Calculated properties

formula	space group	case	experiment	theory	cohesive energy [eV per atom]
LaB4	P4/mbm	-	-	r²SCAN	6.35
Ti3SiC2	P63/mmc	-	-	r²SCAN	6.58
Ba₂GdNbO₆ double perovskite	I4/m	-	-	r²SCAN	6.50
orthorhombic Bi₂WO₆	Pca2₁	-	-	r²SCAN	5.13
trigonal Ba₅Nb₄O₁₅	P3̄m1	-	-	r²SCAN	6.46
CoBr2	P-3m1	-	cohesive energy 2.99 eV per atom (heats of formation)	r²SCAN	3.10
Be3Mn4Si3O12S	P-43n	-	-	r²SCAN	5.88
γ-Ag₂WO₄	-	-	-	r²SCAN	4.96
Nb₂SnC MAX phase	P6₃/mmc	-	-	r²SCAN	6.40
C15 GdFe₂	Fd3̄m	-	-	r²SCAN+rVV10	4.72
hexagonal Re₂C	P6₃/mmc	-	-	r²SCAN+rVV10	8.01
Sc5Ga3	P63/mcm	-	-	r²SCAN+rVV10	4.36
monoclinic CsLaP₄O₁₂	P2₁	-	-	r²SCAN	5.55
C15 LuAl₂	-	r²SCAN-relaxed geometry	-	RPA	3.98
D024 TiNi₃	-	-	-	r²SCAN+rVV10	5.38
cubic Eu₃Fe₅O₁₂	Ia3̄d	-	-	r²SCAN+rVV10	5.66